When Ca2(O2)F2 (C2/m, No. 12) is calculated with r2SCAN+rVV10, the calculated density is 3.22 g/cm³, the energy relative to competing phases is 7 meV per atom and the cohesion energy is 5.23 eV per atom.

When AgAuHg (P3m1, No. 156) is calculated with r2SCAN+rVV10, the calculated density is 15.10 g/cm³, the energy relative to competing phases is 76 meV per atom, the cohesion energy is 2.55 eV per atom and the DOS at EF is 0.24 per eV per atom.

When AgGaTeS (Cc) is calculated with HSE06, the computed Eg (direct) is 1.58 eV.

When the (10-10) surface of 2H-BaNiO3 (P6_3/mmc, No. 194) (spin-paired calculation) is calculated with r2SCAN, the ionization energy is 3.88 eV.

When CaAl2O4 (Fd-3m, No. 227) is calculated with r2SCAN, the modulus of rigidity (G) is 51 GPa and the E is 139 GPa.

When BeScAlTiO6 (Pna21) is calculated with r2SCAN, the ΔHf is -3.31 eV per atom.

When MgHgSn (F-43m, No. 216) is calculated with r2SCAN+rVV10, the volume is 25.8 Å3/atom.

We ran r2SCAN+U with independent particles and r2SCAN+U's gap, at long wavelengths on MgBeTi2V2O8 (C2221) (gap: own, wavelength: 589, thickness: 30) and found that its independent-particle refractive index in the long-wavelength limit is 2.67 and its long-wavelength birefringence in the independent-particle approximation is 0.132.

We ran r2SCAN's bands fitted to HSE06's (with spin-orbit coupling) on PbBiSbTe (R3m, No. 160) (temperature: 300, bands: hse06, doping: 19) and found that its band gap (+) or band overlap (−) of the band structure used, in HSE06 with SOC is -0.01 eV.

We ran HSE06 on PtGa2O5 (C2/c, No. 15) and found that its ΔHf is -1.39 eV per atom.

We ran r2SCANh on Ga2Se5 (P2_12_12, No. 18) and found that its magnetic moment is 0.00 μB/atom.

When Zn2SbI (I-42d, No. 122) (temperature: 300) is calculated with Boltzmann equation in PET-MAD, on a structure that the potential relaxed and DFT didn't, the ratio of coherences' conductivity κC to total lattice thermal conductivity at 300 K (Boltzmann equation, machine-learned force field) is 13.52 %, the fractional four-phonon scattering rate Γ4/Γ_tot of heat-carrying phonons at 300 K from the Boltzmann transport equation (BTE) using an ML interatomic potential is 16.4 %, the κ-weighted median phonon MFP (MLIP, BTE, 300 K) is 16.1 nm, the κph(300 K) along a from Boltzmann transport with a machine-learned force field is 0.98 W/(m·K), the bb component of the lattice thermal conductivity tensor at 300 K (BTE with MLIP force constants) is 0.98 W/(m·K) and the κL along c at 300 K (MLIP-BTE) is 0.95 W/(m·K).

When BeP2N4 (P2_1/m, No. 11) is calculated with r2SCAN, the volume is 9.4 Å3/atom.

We ran r2SCAN on Be5O4F2 (Amm2, No. 38) and found that its ΔHf is -2.98 eV per atom.

We ran r2SCAN on SrTmInO4 (Pmc2_1, No. 26) and found that its saturated drift velocity estimated from the textbook formula is 1.40 10⁵ m/s.

When calcite-type TmBO3 is calculated with HSE06 (remark: 4f moments left out), the magnetic moment is 0.00 μB/atom.

We ran r2SCAN on DyCu2BS4 (P3_121, No. 152) (temperature: 300) and found that its LTC in the direction of easiest heat flow at 300 K from the phonon Boltzmann equation at the r2SCAN level is 0.74 W/(m·K), its mean κ_lat at 300 K with no phonon–isotope scattering (r2SCAN phonon BTE) is 0.73 W/(m·K), its 4-phonon to total scattering rate ratio for heat-carrying modes (phonon BTE, r2SCAN, 300 K) is 18.8 %, its phonon MFP at 50% of cumulative κL at 300 K from the Boltzmann transport equation with r2SCAN is 14.4 nm, its lattice contribution to the thermal conductivity along a at 300 K (Boltzmann transport, r2SCAN functional) is 0.71 W/(m·K) and its b-axis lattice thermal conductivity at 300 K from the Boltzmann transport equation with r2SCAN is 0.71 W/(m·K).

We ran r2SCAN on CaAg5 (P6/mmm) and found that its bulk elastic modulus is 77 GPa.

When MgRu2O6 (P4_2/mnm, No. 136) is calculated with HSE06, the computed Eg (direct) is 1.45 eV.

We ran PBEsol, with the gap widened to HSE06's on ordered Cd0.5Zn0.5Te (I-42d, No. 122) and found that its high-frequency dielectric constant with the band gap corrected to the HSE06 value is 7.3 and its static permittivity εs (HSE06-corrected band gap) is 9.8.

When PdPb3Bi2 (I4/mcm, No. 140) is calculated with optB86b-vdW, the calculated density is 11.11 g/cm³, the energy relative to competing phases is 39 meV per atom and the DOS at EF is 0.53 per eV per atom.

When KFePtO4 (Pmc2_1, No. 26) is calculated with r2SCAN+U, the bulk elastic modulus is 145 GPa.

When CsAlSeS (Cc) is calculated with HSE06, the computed Eg (direct) is 4.12 eV.

When Ba7Cd2Zn4Hf4O21 (Cmmm, No. 65) is calculated with r2SCAN, the volume is 15.0 Å3/atom.